First-principles data

the Y-Au-Pd compound Y2AuPd3 in P4mm was studied in LDA (remark: doubtful), where its density of states within about 0.2 eV of the Fermi energy equals 0.424 states/eV per atom.
Within TM, the Cr-Pd-Ga compound Cr6PdGa in Pm-3 is found to have a density of states within about 0.2 eV of the Fermi energy of 0.872 states/eV per atom.
Within HSE06, V2Co3 in Cmcm is found to have a density of states within about 0.2 eV of the Fermi energy of 0.487 states/eV per atom.
Within v2-sregTM, Ti4CoAu3 in P4/mmm is found to have a density of states within about 0.2 eV of the Fermi energy of 0.940 states/eV per atom, a spin polarisation near the Fermi level of 28.82 % and a largest single-site spin moment (m_max) of 1.261 μ_B.
Within r²SCAN+rVV10, the Pt-Rh-Al compound Pt2RhAl3 in P4/mmm is found to have a density of states within about 0.2 eV of the Fermi energy of 0.369 states/eV per atom.
the Hf-Mn-Rh compound Hf5MnRh4 in P4/mmm was studied in WC (remark: doubtful), where its density of states within about 0.2 eV of the Fermi energy equals 0.764 states/eV per atom.
Zr2TiGe2 in P4/mbm was studied in WC, where its density of states within about 0.2 eV of the Fermi energy equals 1.022 states/eV per atom.
the Ta-Pd compound Ta4Pd in I4/m (at 7.5 GPa) was studied in r2SCAN, where its density of states within about 0.2 eV of the Fermi energy equals 0.824 states/eV per atom.
Within r2SCAN, the Ca-Ni-Au compound Ca4NiAu3 in Pmm2 (in the Ca4NiCu3 lattice) is found to have a density of states within about 0.2 eV of the Fermi energy of 0.428 states/eV per atom.
the Ca-Ni compound Ca2Ni3 in P-3m1 (in the Sr2Ni3 lattice) was studied in HSE06, where its density of states within about 0.2 eV of the Fermi energy equals 0.581 states/eV per atom.
tantalum nickel silicide (TaNiSi2) in Cmcm was studied in PBEsol (remark: doubtful: it relaxed to a cell whose proportions differ from the given one's by over 8%), where its density of states within about 0.2 eV of the Fermi energy equals 0.456 states/eV per atom, its arithmetic mean of the Voigt and Reuss shear moduli equals 61.79 GPa, its E_Hill equals 166.8 GPa, its VRH Poisson's ratio equals 0.350, its polycrystalline P-wave velocity equals 5.414 km/s and its transverse sound velocity v_t of the polycrystalline aggregate equals 2.600 km/s.
Within WC, the Au-Cu-Sn compound Au2CuSn4 in C2/m (at 0.5 GPa) is found to have a density of states within about 0.2 eV of the Fermi energy of 0.334 states/eV per atom.
the Co-In compound CoIn2 in Cmc2_1 (at 7.5 GPa) was studied in HSE06, where its density of states within about 0.2 eV of the Fermi energy equals 0.281 states/eV per atom.
Ta4Rh in I4/m was studied in BEEF-vdW, where its density of states within about 0.2 eV of the Fermi energy equals 0.724 states/eV per atom.
Within OFR2, the Y-Pd-Zn compound YPd2Zn in Pmma (in the YNi2Zn lattice) is found to have a density of states within about 0.2 eV of the Fermi energy of 0.482 states/eV per atom.
beryllium lead tin telluride (BePb2SnTe4) in P2/m was studied in r2SCAN, where its density of states within about 0.2 eV of the Fermi energy equals 0.061 states/eV per atom.